crystal & theory & result \\
\hline
P-4m2 InGaP2(100) [zincblende (110)] deposited on F-43m InP(100), lattice match 2 & r²SCAN+rVV10 & shortest distance across the interface 2.20 Å \\
Pm-3m Ba3SnO(100) on Pnma Sb2Se3(100) & r²SCAN+rVV10 & shortest distance across the interface 3.12 Å; potential step due to the interface dipole -1.57 eV \\